Computed values

formula & theory & remark & standard deviation over sites of the Fermi level, counted upwards from the conduction band minimum, at which the ion takes two electrons and parts into a neutral O vacancy and a distant ion (charge +1) [eV] \\
\hline
O-site F in amorphous In-Zn mixed oxide ([In]:[Zn] = 1:2) & HSE06 (relaxed in HSE06) & a learned potential made the glass; not checked against measurements; some of the neutral vacancies are shallow in r2SCAN, and may ionise in a larger cell & 0.24 \\
O-site F in amorphous Ga-Zn mixed oxide ([Ga]:[Zn] = 1:1) & DFT-r2SCAN & a learned potential made the glass; not checked against measurements & 0.27 \\